zinc(II) oxide, V_Zn-Si_Zn associate, charge +2, spin 1, about Cs symmetry, nucleus: Zn with 4 O at 1.93 to 2.01 Å, 2.01 Å from the atom with the most spin, mean of 2 alike by PBEsol on HSE06 geometries → eQV_zz/h (⁶⁷Zn) 8.61 MHz, atomic spin population (Voronoi partitioning) 0.021 electrons